Simulation summary

the (101) Ba1 Pd2 Si1 surface in Pnma, #62 was studied in r2SCAN meta-GGA, where its WF equals 2.8 eV.
Within DFT (PBE), the (100) surface of AcPd in Fm-3m is found to have a WF of 3.1 eV.
Within r2SCAN meta-GGA, the (001) Au2 La3 Si2 surface in Immm, #71 is found to have a WF of 2.4 eV.
As measured, Rh (fcc, Fm-3m) has a work function of 4.8 eV (photoelectric). Within DFT (PBE), the (0001) surface of hcp Rh in P63/mmc is found to have a WF of 5.2 eV.
Within DFT (PBE), the (001) surface of CsCaPd4As4 in P4/mmm is found to have a WF of 1.4 eV.
the (0001) Ba1 Cu2 surface in P6/mmm, #191 was studied in DFT (PBE), where its WF equals 1.9 eV.
The (100) surface of PtIn3 in Cmce was studied in DFT (PBE), where its WF equals 3.7 eV.
Within r2SCAN meta-GGA, the (10-12) surface of AcPdGe in P63/mmc is found to have a WF of 3.6 eV.
Within r2SCAN meta-GGA, the (103) La1 Pt2 Si2 surface in P4/nmm, #129 is found to have a WF of 3.9 eV.
The (311) surface of AcPt2Si2 in C2/m was studied in r2SCAN meta-GGA, where its WF equals 4.0 eV.
Within r2SCAN meta-GGA, the (111) L12 TiIr₃ surface is found to have a WF of 5.0 eV.
Within r2SCAN meta-GGA, the (210) Cu1 Pt1 surface in Pm3̄m, #221 is found to have a WF of 5.0 eV.
the (001) Ba1 Ir12 Lu11 surface in P4/mmm, #123 was studied in r2SCAN meta-GGA, where its WF equals 1.6 eV.
the (101) Ge1 Pt1 Sm1 surface in Pnma, #62 was studied in r2SCAN meta-GGA, where its WF equals 3.0 eV.
The (211) surface of YPd in Pm-3m was studied in DFT (PBE), where its WF equals 3.1 eV.
the (213) ε-ZrH₂ surface in I4/mmm, #139 was studied in r2SCAN+rVV10, where its WF equals 3.4 eV.